Calculated properties

a-In-Zn-O (cation ratio In:Zn = 5:1), O atom (of those within 4 Å) whose 1s level changes most at an O vacancy (charge +2); DFT (r2SCAN) (remark: such values missed their lab check; a learned potential made the glass; some sites aren't minima in HSE06; some sites include a lasting rearrangement of the glass); mean abs(C_Q) of ¹⁷O over 8 sites: 3.17 MHz; ¹⁷O NMR quadrupolar coupling magnitude abs(C_Q), lowest of 8 sites: 1.29 MHz; maximum magnitude of the ¹⁷O quadrupolar coupling constant C_Q over 8 sites: 5.84 MHz; variability (1 SD) in the magnitude of the ¹⁷O QCC (C_Q) across 8 sites: 1.65 MHz
a shorted capacitor of polar (Pca21) Hf0.5Zr0.5O2 (001) between Si-ended CoSi2(001) electrodes, 16 cation planes thick, ordered alloy, fluorite-type CoSi2 strained to fit the film, abrupt single-domain model, polarization counted from cubic fluorite; r2SCAN+rVV10 (remark: this method missed its lab check; the electrode is strained by up to 5.1%; includes any change in the interface's bonding); Δφ$_{Bn}$ on switching P from pointing toward the electrode to pointing away from it: 0.03 eV; switching-induced shift of the electron injection barrier, extrapolated to a thick film (P away from minus toward the electrode): 0.03 eV; effective electrode screening length (λ$_{eff}$): 0.003 Å